{"formula": "hP16-B3W", "case": "neutral W(i), 48-site supercell", "xc": "DFT (r2SCAN)", "N(E) within ~0.4 eV of EF [states/eV per atom]": 0.218}
{"formula": "Ni3P4PdTi2Zr", "sg": "Pm, no. 6", "xc": "optPBE-vdW", "remark": "doubtful: it includes the strain energy of another functional's geometry", "formation energy [eV/atom]": -0.89}
{"formula": "CuInSe2SnTe2", "sg": "P1, no. 1", "xc": "hybrid DFT (HSE06)", "avg. distance from Se to its 3 NNs [Å]": 2.556}
{"formula": "PdScY", "sg": "Pnma, no. 62", "case": "Co(Pd), 1 of 8 replaced", "xc": "MACE-MPA-0 (machine-learned potential)", "substitution energy [eV]": 1.18}